First-principles data

Task: estimate the HSE12 result for boron replacing carbon (B_C) (next to 1 Mo and 1 W) in La2WMoC3 (#8) (6.67% B substitution).
Answer: D(E) averaged from about 0.4 eV below to about 0.4 eV above EF 0.294 states/eV per atom